DFT results

Formula, Space group, System, Method, Remark, Result, experiment
indium monosulfide, -, two-dimensional crystal, r2SCAN, -, E_vac − E_VBM 6.69 eV, -
wurtzite MgTe, P63mc, "(10-10) surface, 7.9 Å film", r2SCAN, -, γ_surf 0.34 J m-2, -
Co2Pt3Ni, No. 12, "(100) surface, 6.5 Å thin film", EAM (force field), -, γ_surf 2.32 J m-2, -
BiSbTe3, -, "As substitutional on Te (As_{Te}) (next to 2 Bi and 1 Sb) in a sheet, substituted fraction x = 1/12", optB88-vdW, -, work function φ 5.33 eV, -
silicon phosphide, -, two-dimensional crystal, HSE06@PBE, -, computed energy gap 2.58 eV, -
SmAgCu4, No. 216, "Pb substitutional on Ag (Pb_{Ag}), substituted fraction x = 1/4", PBEsol, not the ground state, ΔE_sub 0.02 eV, -
NiRu, P4/mmm, "(110) surface, 9.0 Å film", r2SCAN+rVV10, -, density of states N(E) averaged over approximately E_F ± 0.2 eV 1.427 states/eV per atom, -
Co2AlO4, Imma, "Zn substituting for Co (4-fold site), 1 in 8", PBE, -, "cell parameter a 5.737 Å; length of lattice vector b 5.771 Å; lattice parameter c 8.140 Å; ⟨d_NN⟩ (dopant site, 4-fold coordination) 1.967 Å; atomic volume change ΔΩ/Ω_0 0.370 %", -
SnGe3Si2N8, No. 6, "neutral vacant N site (Va_{N}) (site 5 of 8), 28-atom host supercell, chemical potentials taken from the elemental phases", PBE, doubtful: it includes the strain energy of another functional's geometry, E_form 5.07 eV, -
LiAgCl2, P4/mmm, -, RPBE, -, hole effective mass (harmonic mean over directions) 0.664 m_0, -
Mg4SeTe3, P-4m2, "P substituting for Se, 1 in 4", PW91, -, net spin magnetic moment per cell 1 μ_B; maximum local spin moment 0.232 μ_B, -
NbWSe4, No. 8, "two-dimensional crystal, 3 monolayers", LDA, -, density of states N(E) averaged over approximately E_F ± 0.2 eV 0.520 states/eV per atom, -
t-hafnium oxide, -, "(100) surface, 5.4 Å thin film", WC, -, electron affinity χ 2.02 eV, HfO2 (phase not stated): electron affinity = 2.7 eV
aluminum nitride, No. 216, "(110) surface, 6.2 Å thin film", r2SCAN, doubtful: it includes the strain energy of another functional's geometry, γ_surf 2.49 J m-2, -
CdSnO3, Pnma, "(001) surface, 8.3 Å film", PBE, -, mean nearest-neighbor separation 2.107 Å; film thickness t from the outermost nuclear positions 7.355 Å; shortest interatomic distance 1.993 Å, -
nickel monoboride, No. 63, "(001) surface, 10.4 Å thin film", PBE, -, density of states N(E) averaged over approximately E_F ± 0.2 eV 0.288 states/eV per atom, -